crystal; space group; case; functional; remark; result; expt.
Mg2LuSbO6; C2/m, No. 12; -; mBJ; doubtful; directional harmonic mean hole mass ⟨1/mh*⟩⁻¹ 1.924 m_0; -
Cs2ZnCl3F2; Amm2, No. 38; -; r2SCAN; -; density of states within about 0.2 eV of the Fermi energy 0.994 states/eV per atom; -
MgZn7O8; Cm, No. 8; under biaxial strain of +1.6% in the (100) plane; r2SCAN; -; electron effective mass 0.22 m_0; -
Ta6FeAlGa; P-6, No. 174; under uniaxial strain of +1% in the [0001] direction; SCAN; -; density of states within about 0.2 eV of the Fermi energy 0.544 states/eV per atom; -
SrTaNO2; Pmc21, No. 26; under uniaxial strain of +2% in the [010] direction; LC-ωPBE; -; "calculated Eg^dir 7.508 eV; median optical excitation energy 13.93 eV"; unstrained SrTaNO2 (perovskite, I4/mcm): band gap = 2.2 eV
Li2AuBi; Cmcm, No. 63; -; HSE06; -; calculated bandgap energy 0.00 eV; -
rock salt YSe; -; at 1.5 GPa; PBEsol; -; "density of states within about 0.2 eV of the Fermi energy 0.481 states/eV per atom; Fermi velocity averaged over the Fermi surface 8.650 10⁵ m/s"; -
K2AgAuS2; P-6m2; -; r2SCAN; doubtful: the cell is unstable against strain in DFT; "elastic constant C11 -12.96 GPa; elastic constant C12 164.6 GPa; elastic constant C13 15.65 GPa; elastic constant C33 41.04 GPa; elastic constant C44 16.02 GPa"; -